Simulation summary

When Cr2ScSi2 (space group I4/mmm) is calculated with MACE-MPA-0 (machine-learned potential) (remark: not the ground state), the volume is 14 Å³ per atom.
We ran TASK on RbKAg2Te2 (space group P-3m1) and found that its mean electron effective mass is 0.15 electron masses.
When Sn4SSeTe2 (space group P4/mmm) is calculated with SevenNet-l3i5 (machine-learned potential), the lowest optical phonon at the zone centre (negative if imaginary) is -103.8 cm⁻¹.
When Nb13CuO33 (space group C2/m) (under biaxial strain of +3% in the (100) plane) is calculated with r2SCAN meta-GGA, the energy relative to the unstrained cell is 21.77 meV/atom and the mean in-plane stress, positive in tension is 7.783 GPa.
When NiPdFe (space group Cmcm) is calculated with r2SCAN meta-GGA (remark: doubtful: it includes the strain energy of another functional's geometry), the energy relative to the Amm2 structure is 4.55 meV/atom.
When InSc2S (space group R-3m) (uniaxial strain ∥ [1-100]: +3%, transverse dimensions constant) is calculated with WC, the density of states within about 0.2 eV of the Fermi level is 0.529 states/eV per atom and the mean Fermi velocity is 3.762 10⁵ m/s.
We ran HSE06 hybrid DFT on CrCs2ClBr5 (space group I4mm) and found that its largest spin moment on one atom is 3.034 μB.
When RhAg3Cu4 (space group P2/m) is calculated with SevenNet-0 (machine-learned potential) (remark: without LO-TO splitting), the highest zone-center phonon frequency is 238 cm⁻¹.
We ran PET-MAD-S 1.6 (machine-learned potential) on ordered Sn0.2Si0.8 (space group I41/amd) and found that its volume is 23 Å³ per atom.
We ran HSE06 hybrid DFT on MnPdP (space group Pmmn) (spins parallel) and found that its calculated band gap is 0.0 eV.
When Hf2TeSH2Br2 (space group Pm) is calculated with HSE06+D3, the calculated band gap is 2.2 eV.
When CdCu2SiSe4 (space group I-42m) is calculated with DFT (PBEsol), the formation energy is -0.4 eV per atom.
When CH7Ga3O (space group P-1) (under biaxial strain of -2.4% in the (010) plane) is calculated with DFT-LDA, the calculated smallest direct gap is 2.571 eV.
When In3VTi4 (space group I4/mmm) (+1% strain applied along the [100] axis) is calculated with HSE06 hybrid DFT, the density of states within about 0.2 eV of the Fermi level is 0.336 states/eV per atom, the energy relative to the unstrained cell is 0.534 meV/atom and the uniaxial stress, positive in tension is 0.980 GPa.
We ran HSE06 hybrid DFT on Hg2ZnMgTe4 (space group I-42m) (under biaxial strain of +1% in the (001) plane) and found that its volume is 33 Å³ per atom.
We ran PET-OMat-S (machine-learned potential) on InW3O9 (space group P6mm) and found that its volume is 15 Å³ per atom.
When Al3NiCoPdHf3 (space group P-6) is calculated with r2SCAN meta-GGA, the density is 9.769 g/cm³, the mean distance to the nearest neighbour is 2.534 Å, the lattice constant a is 7.037 Å, the lattice constant c is 3.331 Å and the mean distance from the Ni site to its 6 nearest neighbours is 2.420 Å.
When Na2H11PO8 (space group Pmn21) (-1.5% uniaxial strain along [100]) is calculated with CAM-B3LYP, the calculated smallest direct gap is 10.44 eV.
We ran DFT (PBEsol) on MnGeF6 (space group P-1) (remark: doubtful) and found that its hole mass (harmonic mean over directions) is 3.740 m_e.
When Ga2ZnV (space group I-4m2) is calculated with r2SCAN meta-GGA, the volume is 14 Å³ per atom.
We ran DFT (PBEsol) on Ga2Ti6S (space group Fm-3m) and found that its bulk modulus is 125 GPa.
When Mo6TaNb2 (space group C2/m) (-1.5% strain applied along the [100] axis) is calculated with MS2, the density of states within about 0.2 eV of the Fermi level is 0.497 states/eV per atom.
We ran MACE-MPA-0 (machine-learned potential) on FePd6Ru (space group P4/mmm) and found that its shear modulus (Hill average) is 79.40 GPa, its Young's modulus (Hill average) is 207.5 GPa, its elastic constant C11 is 239.2 GPa, its elastic constant C12 is 152.4 GPa, its elastic constant C13 is 145.8 GPa and its elastic constant C33 is 246.2 GPa.
When CuPS3 (space group P42/mnm) (at 1 GPa) is calculated with r2SCAN meta-GGA, the hole mass (harmonic mean over directions) is 1.313 m_e.